First-principles data

With TPSS, we obtain for Sn2GeC2 (R3m) a calculated VBM–CBM gap of 0.00 eV.
Calculations on L21 FeCo2In (at 9 GPa) with DFT (PBE) yield a calculated VBM–CBM gap of 0.00 eV.
With DFT (PBEsol), we obtain for ordered Sn0.5Si0.5O2 (P21/c) (at 2.5 GPa) a calculated VBM–CBM gap of 2.21 eV.
With HSE06@PBE, we obtain for SbGaN2 (R3m) a calculated VBM–CBM gap of 0.83 eV.